Simulation summary

r2SCAN+D3(BJ) predicts that Ga2SnSi3O11 [P1] (remark: doubtful) has a hole mass (harmonic mean over directions) of 6.067 m_e.
r2SCAN meta-GGA predicts that CdHg2ZnTe4 [I-4] has a hole mass (harmonic mean over directions) of 0.093 m_e.
r2SCAN meta-GGA predicts that MgSrZn2O4 [I-42m] has a hole mass (harmonic mean over directions) of 1.834 m_e.
HSE06+D3(BJ) gives HfTiO6 [Pm] (remark: doubtful) a hole mass (harmonic mean over directions) of 5.025 m_e.
vdW-DF-cx gives AgMg2GaO4 [I-42m] a hole mass (harmonic mean over directions) of 2.232 m_e.
DFT (PBEsol) predicts that GaIn3Sc3N7 [R3m] has a hole mass (harmonic mean over directions) of 0.467 m_e, a shear modulus (Hill average) of 119.5 GPa, a Young's modulus (Hill average) of 298.5 GPa, an elastic constant C11 of 370.8 GPa and an elastic constant C12 of 128.7 GPa.
r2SCAN+D3(BJ) predicts that Ge4As3PSe4 [P1] has a hole mass (harmonic mean over directions) of 0.470 m_e, a highest zone-centre vibration of the computed cell of 340.1 cm⁻¹ and an energy of mixing from GeAsSe and GePSe in the C2/m structure of 3.064 meV/atom.
r2SCAN+rVV10 gives PtZrHfS6 [Cm] a hole mass (harmonic mean over directions) of 0.697 m_e.